First-principles data

1. SiO₂(101) (α-cristobalite, 4.9 single silanols/nm²), band of the symmetric Ir-C stretch of CH bonded to two C and Ir (one mode per cell) at the reacting site after the step O-H* + Ir(MeCp)(chd) → O-Ir(chd)* + MeCpH (chd = 1,3-cyclohexadiene), 1.6 nm² surface cell: rev-vdW-DF2 (remark: such values missed their lab check in r2SCAN+rVV10; the product may have lower forms) harmonic wavenumber 415 cm-1